Q: What does r2SCAN on HSE06 geometries give for a complex of a Zr-for-Hf substitution and a Ti-for-Hf substitution (ZrHf–TiHf) in ferroelectric orthorhombic HfO₂ (charge -1, spin 1/2, about C1 symmetry, nucleus: Ti with 7 O at 2.03 to 2.39 Å, part of the defect and with the most spin) (remark: transition-metal guests' couplings missed their lab check; the electron may be partly the host's own; the orbital term is left out, and may be large; in a test radical the isotropic part was over 25% off the all-electron value)?
A: The axial ⁴⁷Ti hyperfine coupling b (A∥ = a + 2b) is 16.5 MHz.

Task: estimate the r2SCAN on HSE06 geometries result for a complex of a Ti-for-Zr substitution and a La-for-Zr substitution (TiZr–LaZr) in monoclinic ZrO₂ (charge -2, spin 1/2, about C1 symmetry, nucleus: Ti with 7 O at 1.92 to 2.66 Å, part of the defect and with the most spin) (remark: transition-metal guests' couplings missed their lab check; the orbital term is left out, and may be large; in a test radical the isotropic part was over 25% off the all-electron value).
Answer: axial ⁴⁷Ti hyperfine coupling b (A∥ = a + 2b) -13.9 MHz